Calculated properties

hydroxylated monoclinic HfO2(-111) with 2.3 terminal and 2.3 bridging OH/nm², reaction O-H* + Ta(NtBu)(NEt2)3 → O-Ta(NtBu)(NEt2)2* + HNEt2 (first ligand exchange), surface supercell of 1.31 nm² by r²SCAN+rVV10 (remark: not checked against measurements) => E_ads before reaction (negative = bound) -1.91 eV, energy of reaction between isolated reactants and isolated products -0.63 eV, reaction energy for the lowest-energy site found, between separated reactants and separated products -2.73 eV, E(adsorbed products) − E(separated reactants), before desorption -1.86 eV, desorption energy E_des (gaseous product) 1.23 eV
H-covered 2×2 In0.25Ga0.75N(0001) with adsorbed N adatoms, reaction Mg(C5H5)2(g) + H* → MgC5H5* + C5H6(g) (exchange with a surface group; the molecule's C atom bonds to the surface group's H atom, and the rest of the molecule stays on the surface) at a surface N adatom, surface supercell of 1.11 nm² by ωB97M-V//r²SCAN+rVV10 (remark: not checked against measurements; one random arrangement of the alloy) => E_ads before reaction (negative = bound) -1.75 eV, energy of reaction between isolated reactants and isolated products 0.66 eV, E(adsorbed products) − E(separated reactants), before desorption -0.19 eV, desorption energy E_des (gaseous product) 0.85 eV
SiO2 (amorphous, OH surface density 4.1/nm²), etch step (*O)2SiF2 + PF5(g) → (*O)SiF3 + *OPF4 (PF5 breaking the Si-O back bond; once the site has reacted with 1 HF), reacting Si: initial d(Si-F) = 1.57, 1.58 Å, d(Si-O) = 1.59, 1.61 Å, 1.59 Å bond broken, 1.45 nm² supercell by rev-vdW-DF2//r²SCAN+rVV10 (remark: not checked against measurements; one patch of a glass that a learned potential made; one site of one small amorphous model; the surface is metastable, as it has a lower form) => adsorption energy E_ads before reaction (negative = exothermic) -0.44 eV, ΔE_rxn from isolated reactants to product -0.52 eV
Cl/Si(001)-(2×1), reaction GeH2(g) + Cl* → GeH2Cl* (insertion in a surface bond) at a surface Ge atom next to Si, surface supercell of 2.36 nm² by rev-vdW-DF2//r²SCAN+rVV10 (remark: not checked against measurements) => E_ads before reaction (negative = bound) -0.53 eV, energy of reaction, from isolated reactants to product -1.92 eV
Cl-passivated Si(001)-(2×1) with rebonded SB step edges, reaction PH3(g) + Cl* → PH2* + HCl(g) (exchange with a surface group; the two bonds swap partners) at a surface Si atom that is rebonded to a step, surface supercell of 4.73 nm² by ωB97M-V//r²SCAN+rVV10 with a CCSD(T) cluster correction (remark: not checked against measurements) => E_ads before reaction (negative = bound) -0.36 eV, energy of reaction between isolated reactants and isolated products 0.42 eV, E(adsorbed products) − E(separated reactants), before desorption 0.54 eV
(0001) face of ruthenium with 0.25 monolayer of atomic oxygen in a (2×2) superstructure on threefold hcp sites, reaction RuCp2 → C10H9Ru* + H* (dissociative adsorption), surface supercell of 1.01 nm² by rev-vdW-DF2//r²SCAN+rVV10 (remark: not checked against measurements) => E_ads before reaction (negative = bound) -0.85 eV, energy of reaction, from isolated reactants to product -0.63 eV, ΔE_rxn from the separated reactants to the product, at the most favourable site found -0.95 eV
H-covered 4H-SiC(0001), reaction SiHCl(g) + H* → SiH2Cl* (insertion in a surface bond) at a surface Si atom, surface supercell of 0.98 nm² by rev-vdW-DF2//r²SCAN+rVV10 (remark: not checked against measurements) => E_ads before reaction (negative = bound) -0.43 eV, energy of reaction, from isolated reactants to product -1.79 eV
β-Si3N4(10-10) with 4.5 × 10¹⁴ NH2/cm² and 4.5 × 10¹⁴ NH/cm², etch step (*N)3Si(NH2) + H2O(g) → (*N)2Si(NH2)(OH) + *NH (H2O breaking the Si-N back bond), in-plane cell area of 1.32 nm² by HSE06-D3(BJ)//r²SCAN+rVV10 (remark: not checked against measurements) => adsorption energy E_ads before reaction (negative = exothermic) -0.59 eV, reaction energy ΔE at the best site identified (product minus isolated reactants) -0.38 eV
H-passivated Si0.75Ge0.25(001)-(2×1) strained to the Si lattice constant (−1.0%), reaction SiCl2(g) + H* → SiHCl2* (insertion in a surface bond) at a surface Si atom, surface supercell of 2.36 nm² by ωB97M-V//r²SCAN+rVV10 (remark: not checked against measurements; one random arrangement of the alloy) => E_ads before reaction (negative = bound) -0.56 eV, energy of reaction, from isolated reactants to product -1.79 eV
otherwise clean GaN(11-20), reaction H2O(g) + H* → OH* + H2(g) (exchange with a surface group; the molecule's H atom bonds to the surface group's H atom, and the rest of the molecule stays on the surface) at a surface Ga atom, simulation cell of area 1.14 nm² by rev-vdW-DF2//r²SCAN+rVV10 (remark: not checked against measurements) => adsorption energy E_ads of the reactant (negative = exothermic) -1.61 eV, E(separated products) − E(separated reactants) -0.57 eV, energy of reaction with all products still adsorbed, relative to the isolated reactants -0.66 eV, desorption energy of the gaseous byproduct 0.09 eV
Br-covered Ge(001)-2×1, reaction H2(g) + Br* → H* + HBr(g) (exchange with a surface group; the two bonds swap partners) at a surface Ge atom, 2.56 nm² cell by ωB97M-V//r²SCAN+rVV10 (remark: not checked against measurements) => E_ads before reaction (negative = bound) -0.04 eV, energy of reaction between isolated reactants and isolated products 0.64 eV, E(adsorbed products) − E(separated reactants), before desorption 0.47 eV, desorption energy E_des (gaseous product) 0.18 eV
fluorinated α-Al2O3(0001), with 15.3 F per nm², ligand transfer F* + SiCl4 → Cl* + SiFCl3, which hands Cl to a top Al atom (originally bonded to 3 O and 3 F; already with 1 Cl in place of as many F), 1.37 nm² cell by HSE06-D3(BJ)//r²SCAN+rVV10 (remark: not checked against measurements) => E_ads before reaction (negative = bound) -0.45 eV, overall reaction energy for the lowest-energy surface structure found, separated reactants to separated products 0.68 eV